Simulation summary

## Zn2SnGeO6 in R3
revPBE+D3(BJ) results
theoretical band gap: 1.31 eV

## CaMgAsBr in No. 25, constrained to the CaMgAsI lattice
MS2 results
theoretical band gap: 1.27 eV